First-principles data

## triclinic Ga4H4S3Te (P1)
GLLB-SC results
effective mass of electrons: 0.36 m_e

## monoclinic Al4SSe3 (Cm)
rVV10 results
remark: doubtful
effective mass of electrons: 0.43 m_e

## MgAg2SnS4 (I-42m)
r²SCAN results
effective mass of electrons: 0.20 m_e

## AgAlSiTe4 (I-4)
SG4 results
effective mass of electrons: 0.39 m_e

## Au2ZnGeS4 (I-4)
r²SCAN results
effective mass of electrons: 0.07 m_e

## monoclinic Ba3Ge2S8Sr (Pm)
r²SCAN+D3(BJ)-ATM results
remark: doubtful
effective mass of electrons: 0.74 m_e

## Ba3O2S (P-3m1)
r²SCAN results
effective mass of electrons: 0.49 m_e

## InGaMo2O8 (P-3m1)
PBEsol results
effective mass of electrons: 2.20 m_e

## AlB2PAs2 (Imm2)
TASK results
effective mass of electrons: 0.35 m_e

## RbNa2CuS2 (I4/mmm)
PBEsol results
effective mass of electrons: 0.37 m_e

## rhombohedral Al4AsP3 (R3m)
OFR2 results
effective mass of electrons: 0.33 m_e

## ZnSiSb2 (I-42d)
PBEsol results
effective mass of electrons: 0.15 m_e

## tetragonal Ba2PtSe (P4/mmm)
TASK results
effective mass of electrons: 0.34 m_e

## trigonal magnesium metaphosphate (P-31m)
LDA results
effective mass of electrons: 0.44 m_e

## monoclinic Br2HgO2Sr2 (C2/m)
HSE06 results
effective mass of electrons: 0.45 m_e

## trigonal LiMgNaTe2 (P3m1)
vdW-DF2 results
effective mass of electrons: 0.18 m_e

## tetragonal AuCs5I4 (I4/mmm)
r²SCAN results
effective mass of electrons: 0.59 m_e

## orthorhombic AlGa5P4Sb2 (Pmm2)
PBEsol results
effective mass of electrons: 0.11 m_e

## triclinic Al2CdSe3Te (P1)
LDA results
effective mass of electrons: 0.17 m_e

## monoclinic F5Li2MoO (Cm)
PBEsol results
remark: doubtful
effective mass of electrons: 6.02 m_e

## trigonal HgMgS3Zn (P3m1)
GLLB-SC results
effective mass of electrons: 0.18 m_e

## trigonal Cd2MgSSe2 (P3m1)
LAK results
effective mass of electrons: 0.24 m_e

## tetragonal Li2O4SbTl (I-42m)
r²SCAN+D4 results
effective mass of electrons: 0.99 m_e

## tetragonal ClINa2 (I-42d)
PBEsol results
effective mass of electrons: 0.39 m_e

## monoclinic AgAlMnTe3 (Cm)
r²SCAN results
remark: not the ground state; doubtful
effective mass of electrons: 0.52 m_e

## Rb2CaThTe4 (P2/m)
optB88-vdW results
effective mass of electrons: 0.70 m_e

## tetragonal Au2S4W (I-42m)
rVV10 results
effective mass of electrons: 0.44 m_e

## triclinic BiNb2O8Sb (P-1)
r²SCAN results
effective mass of electrons: 1.73 m_e

## monoclinic BaO3Pd (C2/m)
vdW-DF results
remark: doubtful
effective mass of electrons: 1.25 m_e

## InGa5NP4As (R3)
HSE06 results
effective mass of electrons: 0.11 m_e

## rhombohedral Be2HgS4Zn (R3m)
r²SCAN results
effective mass of electrons: 0.29 m_e

## monoclinic Hg4Na4Se3Te (Cm)
r²SCAN+rVV10 results
effective mass of electrons: 0.44 m_e